r2SCAN meta-GGA run on As1 Li3 in #194 finished: 1D u_rms(Li) at 298 K = 0.148 Å, 1D u_rms(As) at 298 K = 0.092 Å
r2SCAN meta-GGA run on S6 Sc3 Y1 in #11, for T = 300 K finished: lattice thermal conductivity along the a axis = 1.8 W/mK, lattice thermal conductivity along [010] = 4.7 W/mK, κL along c = 2.8 W/mK
r2SCAN with spin–orbit coupling run on BaLaAuTe2Se in Cmcm, electrons (remark: The undoped crystal's own electrons and holes change the coefficient by 10 μV/K or more up to 10¹⁸ per cm³ at 900 K, and the second set's often at heavier doping and lower temperature too. Those values hang on the gap, and on giving electrons and holes the same relaxation time. r2SCAN usually makes a gap too narrow. HSE06 gives these bands a gap of 1.31 eV) finished: Seebeck coefficient at 600 K and a carrier concentration of 1e+18 cm⁻³ = -571 μV K⁻¹, Seebeck coefficient at 600 K and a carrier concentration of 1e+19 cm⁻³ = -374 μV K⁻¹, Seebeck coefficient at 600 K and a carrier concentration of 1e+20 cm⁻³ = -190 μV K⁻¹, Seebeck coefficient at 600 K and a carrier concentration of 1e+21 cm⁻³ = -65 μV K⁻¹
HSE06 with spin–orbit coupling run on B2 Mg1 O6 Sr2 in #12, conduction-band electrons finished: Seebeck coefficient at 300 K and a carrier concentration of 1e+18 cm⁻³ = -424 μV K⁻¹, Seebeck coefficient at 300 K and a carrier concentration of 1e+19 cm⁻³ = -232 μV K⁻¹, Seebeck coefficient at 300 K and a carrier concentration of 1e+20 cm⁻³ = -80 μV K⁻¹, Seebeck coefficient at 300 K and a carrier concentration of 1e+21 cm⁻³ = -33 μV K⁻¹
r2SCAN with spin–orbit coupling run on Ca3 O4 Zn1 in #123, hole carriers finished: Seebeck coefficient at 300 K and a carrier concentration of 1e+18 cm⁻³ = 738 μV K⁻¹, Seebeck coefficient at 300 K and a carrier concentration of 1e+19 cm⁻³ = 540 μV K⁻¹, Seebeck coefficient at 300 K and a carrier concentration of 1e+20 cm⁻³ = 343 μV K⁻¹, Seebeck coefficient at 300 K and a carrier concentration of 1e+21 cm⁻³ = 154 μV K⁻¹
r2SCAN meta-GGA run on Ba1 F8 Pb1 Sr2 in #139 finished: temperature derivative of the conduction band minimum energy at 300 K without thermal expansion = -1.04 meV/K, zero-point renormalization of the conduction band minimum at fixed lattice parameters = -389 meV, electron–phonon renormalisation of the conduction band minimum at 300 K with fixed lattice parameters = -565 meV
r2SCAN meta-GGA run on Cu1 Ga1 Pt6 in #225 finished: unscreened plasma energy ħω_pl = 4.8 eV, root-mean-square Fermi velocity = 0.34 ×10⁶ m/s, ω_log = 10 meV, coupling-weighted RMS phonon energy = 12 meV, Eliashberg function moment 2∫ω α²F(ω) dω = 100 meV², phonon energy ħω where cumulative λ(ω) reaches λ/2 = 11 meV
r2SCAN with spin–orbit coupling run on Ag9 Ga1 S6 in #1 (remark: The undoped crystal's own electrons and holes change the coefficient by 10 μV/K or more up to 10¹⁹ per cm³ at 600 K and up to 10²⁰ at 900 K, and the second set's often at heavier doping and lower temperature too. Those values, of which some even have their sign reversed, hang on the gap, and on giving electrons and holes the same relaxation time. r2SCAN usually makes a gap too narrow. HSE06 gives these bands a gap of 0.89 eV) finished: thermoelectric power of the undoped crystal at 300 K with density-of-states scattering = -573 μV K⁻¹, thermoelectric power of the undoped crystal at 600 K with density-of-states scattering = -265 μV K⁻¹, thermoelectric power of the undoped crystal at 900 K with density-of-states scattering = -168 μV K⁻¹
r2SCAN meta-GGA run on B2 YAu in Pm-3m finished: transition temperature Tc calculated with μ* set to 0.10 = 1.3 K, transition temperature Tc calculated with μ* set to 0.16 = 0.57 K
r2SCAN meta-GGA run on monoclinic ZnAs₂ finished: highest polar longitudinal optical phonon frequency = 271 cm-1
r2SCAN meta-GGA run on La1 O2 Te1 Y1 in #107, for T = 300 K finished: median group velocity of heat-carrying phonons along the direction of highest thermal conductivity = 2.0 km/s, median relaxation time of heat-carrying phonons along the highest-κ direction = 4.6 ps
r2SCAN meta-GGA run on I1 O2 Pb1 Sb1 in #63 finished: hole Fröhlich mass = 1.1 m₀, Fröhlich effective mass for electrons = 0.37 m₀
HSE06 with spin–orbit coupling run on wurtzite MgSe in #186, conduction-band electrons finished: Seebeck coefficient at 900 K and a carrier concentration of 1e+18 cm⁻³ = -437 μV K⁻¹, Seebeck coefficient at 900 K and a carrier concentration of 1e+19 cm⁻³ = -244 μV K⁻¹, Seebeck coefficient at 900 K and a carrier concentration of 1e+20 cm⁻³ = -89 μV K⁻¹
r2SCAN meta-GGA run on K2 Pt1 S2 in #71 finished: formation energy = -1.12 eV per atom
r2SCAN meta-GGA run on In1 S4 Sc1 Zn1 in #74, for T = 600 K finished: cubic anharmonic force as a percentage of the harmonic force at classical thermal displacements = 28, four-phonon scattering as a percentage of all scattering of heat-carrying phonons = 14, percentage of lattice thermal conductivity from wave-like tunnelling = 14
r2SCAN with spin–orbit coupling run on Ca2Nb2O7 in P21, electrons finished: Seebeck coefficient at 600 K and a carrier concentration of 1e+18 cm⁻³ = -671 μV K⁻¹, Seebeck coefficient at 600 K and a carrier concentration of 1e+19 cm⁻³ = -473 μV K⁻¹, Seebeck coefficient at 600 K and a carrier concentration of 1e+20 cm⁻³ = -280 μV K⁻¹, Seebeck coefficient at 600 K and a carrier concentration of 1e+21 cm⁻³ = -122 μV K⁻¹